At the r2SCAN+rVV10 level, a free-standing (001) film of 6 cation layers cut from tetragonal (P42/nmc) Hf0.5Zr0.5O2 (indexed on a 3.6 × 3.6 × 5.2 Å cell, Hf and Zr in alternate planes, with 2 × (O replaced by NH) on each face per 26 Å² cell) (remark: not checked against measurements; it may have no barrier to the lower form; only metastable) shows a tensile surface stress along the 5.06 Å in-plane lattice vector (compression negative) of 0.38 N/m, a surface stress perpendicular to the 5.06 Å cell edge (tensile positive) of 0.45 N/m and a magnitude of the surface stress f_xy (x along the 5.06 Å cell edge) of 4.70 N/m.